Simulation summary

crystal, symmetry, case, method, remark, result
Fe2 cluster on Rh(111), -, "lowest total energy among the structures sampled, no cluster-surface reaction", RPBE, the same calculation in r2SCAN+rVV10 missed its lab check, binding energy per atom against isolated adatoms (positive if bound) 0.07 eV; energy to detach one atom as an isolated adatom 0.13 eV; energy per atom relative to the bulk metal 0.64 eV; binding energy per atom against free atoms (positive if bound) 3.63 eV
amorphous InGaZnO₄ surface carrying 6.9 × 10¹⁴ OH/cm², -, "band of the bend of OH bonded to Ga (mixed with the bend of OH bonded to two Zn; the higher in wavenumber of 2 such; one mode per cell) at the reacting site after the step O-H* + AlMe3 → O-AlMe2* + CH4, supercell cross-section 1.2 nm²", PBEsol, "not checked against measurements; one small patch, and a learned potential made the glass; the product may have lower forms; rough, from few k-points", "infrared intensity (per cell, summed over both in-plane directions) 300 km/mol"
intermediate in the aqueous cleavage of the Si-O bond of Si(OH)2-O in the ring Si(OH)2O(SiH2O) (a cluster model of strained SiO2) by H2PO4⁻, -, "3 further explicit waters, etchant at 1 mol/L, associative path; at this point: adduct", ωB97M-V/SMD//B3LYP-D4, -, Si-O Wiberg bond order (bond to the leaving group) 0.47; intrinsic atomic orbital charge on the central Si 1.86 e; intrinsic atomic orbital charge on the leaving O -1.09 e
tetragonal SrTiO₃, I4/mcm, "Ru substitutional on Ti (RuTi), μ_tot(q = +1) = 3 μB, μ_tot(q = 0) = 2 μB", DD-r2SCAN + one-dimensional multiphonon theory with HSE06 coupling, "the carrier changes its orbital on the way; depends on the cell's size; may include a distortion of the host itself; depends on where the coupling is taken; such values missed their lab check badly, and real capture can be far faster", direct multiphonon capture cross-section at 300 K (hole capture at charge 0) 2.2e-20 cm²
unmodified aluminum (111), -, "ordered monolayer of the phosphonic acid C7H9O3P (R-PO(OH)2 → RPO3H* + ½ H2, R = benzyl), coverage 3.63 molecules nm⁻², 1 per surface cell", rev-vdW-DF2, -, mean number of bonds to the surface 2 per molecule; mean bond length from the molecule's O to the surface's Al 1.94 Å
amorphous In-Ga oxide (In:Ga = 1:2), -, "O atom (bonded to 1 In and 2 Ga; to 3 Ga without the defect; 3.82 Å from the defect) at an O vacancy (charge +2; the missing O was bonded to 2 Ga; nearest metals Ga at 1.9 Å, Ga at 2.7 Å, Ga at 2.8 Å, In at 2.8 Å and Ga at 3.1 Å)", r²SCAN, "not checked against measurements; a learned potential made the glass; without the cell's charged background, about 0.2 eV higher per unit of positive charge; with the core hole its sign may differ", initial-state O 1s binding-energy shift (relative to its element's mean in the defect-free film) 0.16 eV; initial-state O 1s binding-energy shift (relative to the same atom without the defect) -0.06 eV
polar orthorhombic HfO₂, Pca2₁, "Sc substitutional on Hf (ScHf), charge +1, spin 1, about C1 symmetry, nucleus: Sc with 7 O at 2.08 to 2.28 Å, part of the defect, 2.15 Å from the atom with the most spin", HSE06, "not checked against measurements; a lower, rearranged state exists; the electron may be partly the host's own; the sign means little, as η is near 1", quadrupole coupling eQVzz/h of ⁴⁵Sc -14.6 MHz; field-gradient asymmetry η 0.95
interstitial H in amorphous In-Ta oxide (In:Ta = 5:1), -, mean over sites, HSE06 + transition-state theory with r2SCAN prefactors, "a learned potential made the glass; not checked against measurements; leaves out hops that are too fast for the theory, which lowers the mean", "log10 of the lowest-barrier hop's rate per second (charge +1, the proton moves to another O, at 400 °C) 8.4"